Calculated properties

At the r2SCAN ΔSCF on r2SCAN+rVV10 geometries level, a surface Hf atom (bonded to 3 O and 4 F, and to O of the adsorbate; 2.1 Å below the adsorbate-free surface's top heavy atom) beside intact adsorbed HCOOH on fluorinated monoclinic HfO2(-111) surface (18.3 F/nm²) (θ = 0.76 nm⁻²) (remark: its lab check passed, but had no case like this; the surface is metastable, as it has a lower form; a bond of the surface opens; less sure for a transition metal in a compound) shows a Hf 4f7/2 binding energy shift relative to the substrate peak of 1.07 eV, an initial-state contribution to the Hf 4f7/2 core-level shift relative to the substrate peak of 0.81 eV and a Hf 4f7/2 XPS shift due to final-state effects, measured from the substrate's own peak of 0.26 eV.